Calculations on Ag₃C₄CuN₄O₄ in P-1, no. 2 with HSE06+D3(BJ) (remark: doubtful: it includes the strain energy of another functional's geometry) yield an energy of mixing from AgNCO and CuNCO in the Cmcm structure of -2.127 meV/atom.